Calculated properties

crystal	space group	system	theory	remark	result	lab value
zinc-blende SiGe	F-43m	(110) surface, 11.8 Å film, hydrogen-capped	PBEsol	-	electron affinity 3.55 eV	-
In3PAs2	P3m1	neutral V(In) defect (next to 3 As and 1 P), 24-atom cell, μ_i = μ_i(pure element)	SevenNet-l3i5 (machine-learned potential)	-	defect formation energy 2.13 eV	-
Ti2AuCu	P4mm	(110) facet, thickness t = 4.5 Å	WC	-	density of states within about 0.2 eV of the Fermi level 1.181 states/eV per atom	-
Mg3ZnGe2O8	P-3m1	-	rigid-ion Morse (force field)	-	bulk modulus 107 GPa	-
HfO2	-	slab model of the (001) surface, thickness: approx. 8 Å	PBEsol	-	electron affinity 2.00 eV	-
BaMgF2Cl2	Cm	O(Cl) defect (site 2 of 4), 1/8 substitution	PBE	-	lattice constant a 19.17 Å; lattice constant b 4.078 Å; lattice constant c 6.847 Å; mean distance from the doped site to its nearest neighbour 2.032 Å; change in volume per atom -0.188 %	-
YSc2InN4	I4/mmm	-	PET-MAD-S 1.6 (machine-learned potential)	without LO-TO splitting	top optical phonon 530 cm-1	-
Bi4TeS5	-	two-dimensional crystal	PBEsol	-	hole mass (harmonic mean over directions) 0.905 m_e; energy of mixing from Bi2Te3 and Bi2S3 as such sheets 54.84 meV/atom	-
Ga6N3P2As	P1	neutral V(Ga) defect (site 5 of 6), 24-atom cell, μ_i = μ_i(pure element)	PBE	doubtful: it includes the strain energy of another functional's geometry	defect formation energy 2.12 eV	-
Bi2Se2Te	-	two-dimensional crystal	optB86b-vdW	-	ionization energy 6.11 eV	-
SiSe2	I-42d	(110) facet, thickness t = 8.5 Å	HSE06@PBE	-	computed band gap 2.81 eV	bulk SiSe2 (phase not stated): band gap = 2.4 eV
3C-GaP	-	neutral V(Ga) defect, P-rich case, periodic cell with 32 atoms	r²SCAN	doubtful: it includes the strain energy of another functional's geometry	defect formation energy 3.87 eV	-
Hf2ZrTiN4Br4	Fmm2	two-dimensional crystal, 1 ML	PBE+D3(BJ)	doubtful	ionization energy 6.38 eV	-
In4GaSb5	Imm2	(100) facet, thickness t = 6.8 Å	WC	doubtful: the gap is so narrow that the bands may be crossed or inverted	computed band gap 0.14 eV	bulk Ga0.2In0.8Sb (alloy, F-43m): band gap = 0.23 eV (polycrystal, 300 K, electrical and optical)
HfSe2	C2/m	-	PBE+D3(BJ)	-	volume 24.2 Å³/atom	-
FeNi3B4	Amm2	-	PBE	-	density of states within about 0.2 eV of the Fermi level 0.392 states/eV per atom; spin polarisation near the Fermi level -14.48 %; largest spin moment on one atom 0.862 μB	-
ScInN2	P4/mmm	C substituting for N (next to 2 In and 4 Sc), 1 in 16	PBEsol	-	substitution energy 3.62 eV	-
HfZrN2	P-6m2	Sc(Zr) defect, 1/9 substitution	r²SCAN	-	substitution energy -0.19 eV	-
CaN2	I4/mmm	neutral V(Ca) defect, 24-atom supercell	PBE	-	density of states within about 0.4 eV of the Fermi level 0.468 states/eV per atom	-
B1 PbSe	-	-	MACE-MPA-0 (machine-learned potential)	-	energy of formation -0.58 eV/atom	formation enthalpy = -100 kJ/mol (clausthalite, 298.15 K)
Si2CGe	R3m	neutral C-on-Si antisite (3-fold site), 28-atom cell, from the pure elements	PBEsol	-	defect formation energy 3.57 eV	-
La2GaAl2As	Imm2	(010) facet, thickness t = 6.5 Å	r²SCAN	doubtful: it includes the strain energy of another functional's geometry	surface energy 1.03 J/m2	-
ScGaO3	C2/m	(100) facet, thickness t = 6.3 Å	PBEsol	-	electron affinity 3.01 eV	-
β-Si3N4	-	(0001) facet, thickness t = 7.3 Å	r²SCAN	doubtful: it includes the strain energy of another functional's geometry	surface energy 3.03 J/m2	Si3N4 (phase not stated): mean surface energy = 1.8 J/m² (clean powder surface)